{"compound": "reaction Al(CH3)3Cl* + ScCl2* → Al(CH3)2Cl* + Sc(CH3)Cl2* on the Al/Sc-terminated Al3Sc(111) surface", "method": "rev-vdW-DF2", "remark": "this method puts whole depositions too far uphill; an adsorbate has partly split", "reaction energy for separately adsorbed reactants and products [eV]": -0.67}
{"compound": "bare Ru(0001)", "system": "reaction RuCp2 → C10H9Ru* + H* (by C-H scission; RuCp2 = bis(cyclopentadienyl)ruthenium) at a full inhibitor layer of acetylacetone (enol) (bound by Hacac → C5H7O2* + ½ H2; 2.5 per nm²), less one molecule per cell,, 1.57 nm² cell", "method": "optB88-vdW//r2SCAN+rVV10", "remark": "not checked against measurements", "transition-state energy referenced to the reactants at infinite separation [eV]": -0.31, "E_TS − E_IS, with the adsorbed state as initial state (IS) [eV]": 0.56, "transition-state destabilization by the inhibitor (positive if raised), inhibited minus uninhibited surface at their respective best sites [eV]": 1.25, "reaction energy with the products still adsorbed, referenced to the separated reactants [eV]": -0.60}
{"compound": "one Cu atom on a free-standing pristine TiS2 monolayer with the octahedral 1T structure", "method": "HSE06+rVV10 on r2SCAN+rVV10 geometries", "remark": "the same calculation in r2SCAN+rVV10 missed its lab check", "binding energy at the global-minimum site with respect to the free atom, positive if bound [eV]": 2.84, "relative energy of the permeation transition state (reference: isolated atom) [eV]": -0.98}
{"compound": "isolated system of one neutral neon atom and one neutral palladium atom", "system": "lowest-energy state found, with respect to the isolated atoms", "method": "scalar-relativistic ωB97M-V", "remark": "not checked against measurements", "E_int at R = 0.2 Å [eV]": 8580.3, "E_int at R = 0.25 Å [eV]": 5283.0, "E_int at R = 0.3 Å [eV]": 3445.4, "E_int at R = 0.35 Å [eV]": 2371.4, "E_int at R = 0.4 Å [eV]": 1702.7, "E_int at R = 0.45 Å [eV]": 1243.8}
{"compound": "Y-doped layered hexagonal GaN (16.7% of cation sites, layers held flat)", "system": "wz (0001) in-plane lattice, ε_∥ = +1%, 1 SQS, Ga40Y8N48", "method": "HSE06 on r2SCAN+rVV10 geometries", "remark": "this method missed its lab check", "calculated energy band gap (counting any defect levels) [eV]": 2.7}
{"compound": "non-crystalline InGaZnO4 formed by cooling at 270 kelvin per picosecond", "system": "O atom (bonded to 3 In; 4.00 Å from the defect) at an O vacancy (charge +2; the missing O was bonded to 1 In, 1 Ga and 2 Zn; nearest metals Ga at 2.2 Å, In at 2.4 Å, Zn at 2.7 Å, Zn at 2.9 Å and Ga at 3.3 Å)", "method": "r2SCAN meta-GGA", "remark": "such values missed their lab check; a learned potential made the glass", "¹⁷O quadrupolar coupling constant C_Q [MHz]": 3.81, "quadrupole asymmetry parameter η": 0.18}
{"compound": "slab of GaN(0001) passivated with OH on ¾ of its uppermost Ga atoms and H2O on the remaining ¼, at an added HCl coverage of 1.9 per nm²", "system": "1.05 nm² slab cell", "method": "r2SCAN+rVV10", "remark": "a rebuilt layer, which a real surface needn't reach; from a provisional projection; the polar slab has an unscreened field; the starting surface has a lower form", "bond-averaged H-N ICOHP for added H atoms with N coordination number 1 [eV]": -9.53, "avg. H-N bond order from ICOBI, added H on 1 N": 0.85}
{"compound": "splitting of CCHCHCC* into co-products CHCHC* and C2* on the (321) face of molybdenum", "method": "rev-vdW-DF2", "transition-state C–C bond length for the bond being broken [Å]": 2.05, "absolute value of the transition-state imaginary frequency, frozen slab [cm⁻¹]": 296, "net adsorbate charge at the transition state from Bader analysis [e]": -2.53, "zero-point energy correction to the forward activation energy [eV]": -0.06}